First-principles data

KAgCdSeS (P-1, no. 2) by r²SCAN+D4 (remark: doubtful: it includes the strain energy of another functional's geometry) -> energy of mixing from KAgCdSe2 and KAgCdS2 in the P2/c structure -0.47 meV/atom